Computed values

We ran r2SCAN+rVV10 on Ge2NbTh (Pnma) and found that its formation energy is -0.62 eV per atom.